First-principles data

PbSbO2I (P2_1/m), (110) surface, 11.0 Å film
functional: DFT-PBEsol
mean distance to the nearest neighbour: 2.288 Å
distance between the film's outermost nuclei: 10.85 Å
shortest distance between two atoms: 1.954 Å

Pt4Mo (I4/m), (100) surface, 6.2 Å film
functional: DFT (r2SCAN)
mean distance to the nearest neighbour: 2.639 Å
distance between the film's outermost nuclei: 5.242 Å
shortest distance between two atoms: 2.612 Å

ThSe, (110) film, about 10 Å thick, with Y for the outermost Th
functional: DFT-PBEsol
mean distance to the nearest neighbour: 3.014 Å
height between the outermost atoms: 7.568 Å
distance from a replaced site to the nearest atom of the rest of the film: 2.962 Å

SnIn2Ag2 (P4/mbm), (100) surface, 16.4 Å film
functional: DFT-PBEsol
mean distance to the nearest neighbour: 2.842 Å
distance between the film's outermost nuclei: 13.96 Å
shortest distance between two atoms: 2.745 Å

ZnCu6Pt5 (Immm), (001) surface, 5.7 Å film
functional: DFT (r2SCAN)
mean distance to the nearest neighbour: 2.584 Å
distance between the film's outermost nuclei: 3.745 Å
shortest distance between two atoms: 2.562 Å

V2ZrHf2Se10 (C2/m), isolated sheet, 1 layer
functional: r²SCAN+D3(BJ)
mean distance to the nearest neighbour: 2.584 Å
height between the outermost atoms: 3.208 Å
lattice constant a: 3.636 Å
lattice constant b: 31.40 Å

Al2Au2Y (I4/mmm), (100) surface, 10.2 Å film
functional: DFT (r2SCAN)
mean distance to the nearest neighbour: 2.659 Å
distance between the film's outermost nuclei: 8.448 Å
shortest distance between two atoms: 2.513 Å

HgPd (P2_13), (110) surface, 11.0 Å film
functional: DFT (r2SCAN)
mean distance to the nearest neighbour: 2.719 Å
distance between the film's outermost nuclei: 10.21 Å
shortest distance between two atoms: 2.631 Å